DFT results

We ran DFT (r2SCAN) on an O atom (bonded to 3 In and 1 Ga; 2.98 Å from the defect) at interstitial H (charge -1; as H on metal; nearest metals Zn at 1.6 Å, In at 1.9 Å, In at 3.1 Å, In at 3.3 Å and Zn at 3.5 Å) in non-crystalline In–Ga–Zn oxide with [In]:[Ga]:[Zn] = 2:1:3 (remark: such values missed their lab check; a learned potential made the glass; usually not the lowest form at this charge) and found that its quadrupole coupling C_Q of ¹⁷O is 3.34 MHz and its field-gradient asymmetry η is 0.57.
When an O atom (bonded to 2 In, 1 Ga and 1 Zn; to 1 In, 1 Ga and 1 Zn without the defect; 3.67 Å from the defect) at interstitial H (charge +1; as a hydroxyl; nearest metals Ga at 2.5 Å, In at 2.7 Å, Zn at 2.8 Å, Ga at 3.1 Å and In at 3.1 Å) in non-crystalline In–Ga–Zn oxide with [In]:[Ga]:[Zn] = 3:2:1 is calculated with LAK on r²SCAN geometries (remark: such values missed their lab check; a learned potential made the glass; includes a lasting rearrangement of the glass), the quadrupole coupling C_Q of ¹⁷O is 1.91 MHz.